Computed values

Calculations on the hafnium indium sulfide Hf2InS (No. 160) with PET-MAD-S 1.6 (machine-learned potential) yield a lowest optical phonon frequency at Γ (imaginary shown as negative) of 64.09 cm-1.
With HSEsol, we obtain for Ti4NbCo (P4/mmm) (+2.25% shear strain between [001] and [100]) a magnetization M of 0.1 μB/atom.